Calculated properties

Crystal  System  Method  Result
Pca2₁ HfO2 with 12.5% Gd on cation sites, compensated by vacancies on 3.12% of O sites  (001)-oriented film at 0% biaxial strain, single Hf28Gd4O62 special quasirandom structure  r²SCAN+rVV10  effective number of nearest neighbors of Gd 6.8; average first-shell bond length of Gd 2.317 Å; effective number of nearest neighbors of Hf 6.5; average first-shell bond length of Hf 2.125 Å; effective number of nearest neighbors of O 3.3; average first-shell bond length of O 2.138 Å
Pca2₁ Hf0.5Zr0.5O2 with 12.5% Gd on cation sites, compensated by vacancies on 3.12% of O sites  (001)-oriented film at +2% biaxial strain, single Hf14Zr14Gd4O62 special quasirandom structure  r²SCAN+rVV10  effective number of nearest neighbors of Gd 6.7; average first-shell bond length of Gd 2.337 Å; effective number of nearest neighbors of Hf 6.4; average first-shell bond length of Hf 2.132 Å; effective number of nearest neighbors of Zr 6.4; average first-shell bond length of Zr 2.152 Å
antipolar orthorhombic (Pbca) ZrO2 with Gd on 6.25% of the cation sites and compensating vacancies on 1.56% of the O sites  clamped to the polar phase's (001) plane at +3% biaxial strain, in its own lowest orientation, one quasi-random Zr30Gd2O63 cell  r²SCAN+rVV10  effective number of nearest neighbors of Gd 6.4; average first-shell bond length of Gd 2.314 Å; effective number of nearest neighbors of Zr 6.6; average first-shell bond length of Zr 2.165 Å; effective number of nearest neighbors of O 3.4; average first-shell bond length of O 2.168 Å
polar orthorhombic (Pca21) Hf0.5Zr0.5O2 with Gd on 6.25% of the cation sites and compensating vacancies on 1.56% of the O sites  (111) film at +2% biaxial strain, one quasi-random Hf15Zr15Gd2O63 cell  r²SCAN+rVV10  effective number of nearest neighbors of Gd 6.4; average first-shell bond length of Gd 2.312 Å; effective number of nearest neighbors of Hf 6.6; average first-shell bond length of Hf 2.141 Å; effective number of nearest neighbors of Zr 6.5; average first-shell bond length of Zr 2.149 Å